Calculated properties

Within the Boltzmann equation for a metal (on r2SCAN's electron-phonon coupling, with PBEsol's spin-orbit correction), CaLaSn2 [Amm2, no. 38] is found to have a r2SCAN electron mean free path at 300 K, including any spin-orbit correction of 3.7 nm, a phonon contribution to the electrical resistivity at 300 K at the r2SCAN level, with any spin-orbit coupling (SOC) correction included of 90.61 μΩ·cm, an electrical resistivity of a square nanowire 8 nm wide at 300 K (r2SCAN, with any SOC correction) of 54.7 μΩ·cm, a Drude scattering time τ at 300 K of 9.3 fs, a maximum-to-minimum directional resistivity ratio from r2SCAN with any spin-orbit coupling correction of 5.10 and a r2SCAN electron-phonon resistivity at 300 K in the lowest-resistivity direction, including any SOC correction of 46.10 μΩ·cm.

Within phonons alone in r2SCAN, at 300 K, Ba3Pd4As4 [Pmmm, no. 47] is found to have a r2SCAN electron mean free path at 300 K, including any spin-orbit correction of 6.8 nm and a phonon-limited electrical resistivity at 300 K of 46.80 μΩ·cm.

Ta6O [C2/m, no. 12] was studied in the Boltzmann equation for a metal (on r2SCAN's electron-phonon coupling, with PBEsol's spin-orbit correction), where its r2SCAN electron mean free path at 300 K, including any spin-orbit correction equals 6.5 nm, its phonon-limited electrical resistivity at 300 K equals 25.32 μΩ·cm, its electrical resistivity of a square nanowire 8 nm wide at 300 K (r2SCAN, with any SOC correction) equals 46.5 μΩ·cm, its electron transport relaxation time τ_tr at 300 K (Drude model, r2SCAN, incl. any SOC correction) equals 12.4 fs, its maximum-to-minimum directional resistivity ratio from r2SCAN with any spin-orbit coupling correction equals 2.65 and its r2SCAN electron-phonon resistivity at 300 K in the lowest-resistivity direction, including any SOC correction equals 17.75 μΩ·cm.

Experimentally, ZrSi (Pnma) has a resistivity of 49.4 μΩ cm (B27). FeB-type zirconium monosilicide was studied in phonons alone in r2SCAN, at 300 K, where its r2SCAN electron mean free path at 300 K, including any spin-orbit correction equals 16.7 nm and its phonon-limited electrical resistivity at 300 K equals 19.82 μΩ·cm.